Simulation summary

## L21 Pd2SnY(110) surface, slab thickness = 9.5 Å
PET-OMat-S (machine-learned potential) results
surface energy per unit area: 0.87 J/m²

## La2Ru3Ni (R-3m)
DFT-r2SCAN results
length of lattice vector a: 5.299 angstrom
unit-cell edge length c: 13.47 angstrom